Calculated properties

LDA run on Tl2Ga2SeTe3 (space group #63) (remark: doubtful: it includes the strain energy of another functional's geometry) finished: heat of formation = -0.31 eV atom⁻¹
GGA-PBE run on SnGeRhVTe6, nanosheet finished: heat of formation = -0.17 eV atom⁻¹
PET-OMAD-S (machine-learned potential) run on TiSnSe4 (space group C2/m) (remark: doubtful: it includes the strain energy of another functional's geometry) finished: heat of formation = -0.68 eV atom⁻¹
GGA-PBEsol run on Al4PSbAs2 (space group Pm) finished: heat of formation = -0.36 eV atom⁻¹
vdW-DF run on ordered W0.5Mo0.5Te2 (space group #6) (remark: doubtful: it relaxed to a cell whose proportions differ from the given one's by over 8%) finished: heat of formation = -0.07 eV atom⁻¹
MACE-MPA-0 (machine-learned potential) run on Sc2AlN3 (space group #12) finished: heat of formation = -1.62 eV atom⁻¹
LDA run on Li4Bi2NbSbO12 (space group #44) (remark: doubtful: it includes the strain energy of another functional's geometry) finished: heat of formation = -1.69 eV atom⁻¹
r²SCAN run on In3Ga2P3As2 (space group #8) (remark: doubtful: it includes the strain energy of another functional's geometry) finished: heat of formation = -0.40 eV atom⁻¹
GGA-PBE run on Cs2Y2Cd2Te5Se (space group #38) finished: heat of formation = -1.15 eV atom⁻¹
PBE+D3(BJ) run on TiSnS4 (space group #12) finished: heat of formation = -0.89 eV atom⁻¹
GGA-PBE run on Pb2MoWO8 (space group I-4) (remark: doubtful: it includes the strain energy of another functional's geometry) finished: heat of formation = -1.87 eV atom⁻¹
LDA run on SnGe2Si21 (space group Cmm2) (remark: doubtful: it includes the strain energy of another functional's geometry) finished: heat of formation = 0.14 eV atom⁻¹
PET-MAD-S 1.6 (machine-learned potential) run on Zn6SeSTe4 (space group #5) finished: heat of formation = -0.68 eV atom⁻¹
BLYP run on ScHfCo2 (space group #225) (remark: doubtful: it includes the strain energy of another functional's geometry) finished: heat of formation = -0.45 eV atom⁻¹
BLYP run on ZrHfN2 (space group P4/mmm) (remark: doubtful: it includes the strain energy of another functional's geometry) finished: heat of formation = -1.63 eV atom⁻¹
MACE-MPA-0 (machine-learned potential) run on HInO2 (space group Pmn21) finished: heat of formation = -1.56 eV atom⁻¹
GGA-PBE run on PbF2 (lead(II) fluoride) (space group #225) finished: heat of formation = -2.39 eV atom⁻¹; vs expt.: formation enthalpy = -161.6 kcal/mol (β, 298 K)
PET-MAD-S 1.6 (machine-learned potential) run on SnSi3Ge4 (space group Cm) finished: heat of formation = 0.06 eV atom⁻¹
GGA-PBE run on MgSnSSe (space group #160) (remark: doubtful: it includes the strain energy of another functional's geometry) finished: heat of formation = -0.80 eV atom⁻¹
PET-OMat-S (machine-learned potential) run on ordered Zr0.5Ti0.5Si (space group #26) finished: heat of formation = -0.82 eV atom⁻¹
LDA run on BaNbO3 (space group #221) finished: heat of formation = -3.33 eV atom⁻¹
GGA-PBE run on ordered NiGe0.5Si0.5 (space group #31) (remark: doubtful: it includes the strain energy of another functional's geometry) finished: heat of formation = -0.35 eV atom⁻¹
rev-vdW-DF2 run on Sn2Ge4Se3Te3 (space group Cm) (remark: doubtful: it includes the strain energy of another functional's geometry) finished: heat of formation = -0.25 eV atom⁻¹
PET-OMat-S (machine-learned potential) run on ordered InAs0.25P0.75 (space group #215) finished: heat of formation = -0.23 eV atom⁻¹
GGA-PBEsol run on SbAs4P3 (space group #160) finished: heat of formation = 0.09 eV atom⁻¹
AM05 run on In6Al2SbAs7 (space group Amm2) finished: heat of formation = -0.24 eV atom⁻¹
TPSS run on TaVSe8 (space group #89) (remark: doubtful: it includes the strain energy of another functional's geometry) finished: heat of formation = -0.48 eV atom⁻¹
r²SCAN run on Cu4Zr3Pd (space group #229) (remark: doubtful: it includes the strain energy of another functional's geometry) finished: heat of formation = -0.09 eV atom⁻¹
MACE-MPA-0 (machine-learned potential) run on Ni2Au (space group #12) finished: heat of formation = 0.16 eV atom⁻¹
MACE-MPA-0+D3(BJ) (machine-learned potential) run on ordered Sn0.5Si0.5O2 (space group #109) finished: heat of formation = -2.29 eV atom⁻¹
LDA run on ordered PtTe0.5Se1.5 (space group #10) finished: heat of formation = -0.30 eV atom⁻¹
GGA-PBEsol run on MoGe2 (molybdenum digermanide) (space group #62) finished: heat of formation = -0.26 eV atom⁻¹